Calculated properties

rock-salt ZnS (Fm-3m) | DFT-r2SCAN | energy relative to zinc blende 313.9 meV atom⁻¹